With r2SCAN+rVV10, we obtain for a free-standing (112) slab of tetragonal (P42/nmc) ZrO2 with 8 cation layers (indices for (a, b, c) = (3.6, 3.6, 5.2) Å, 1 H2O(ads) per 37 Å² on each side) (remark: this method missed its lab check; the bare film is only metastable; it may have no barrier to the lower form; only metastable) a binding energy per adsorbed H2O relative to the pristine film (negative for favorable binding) of -2.310 eV.